First-principles data

Formula; Space group; Method; Barium electric field gradient (V_zz) [×10²¹ V/m²]; Ba-site field-gradient asymmetry parameter; Magnitude of e²qQ/h at the Ba site [MHz]; Highest-frequency Ba NQR line [MHz]; Nickel electric field gradient (V_zz) [×10²¹ V/m²]; Ni-site field-gradient asymmetry parameter
BaNiSc2S4; Cmcm; DFT (r2SCAN); -6.52; 0.26; 37.2; 18.8; 2.84; 0.07